Formula & Symmetry & System & Functional & Result \\
\hline
HfZn5 & F-43m & no spin & r2SCAN & V/N 15.4 A^3/atom \\
Ag2GaIO6 & R3 & - & r²SCAN+rVV10 & compression modulus 117 GPa \\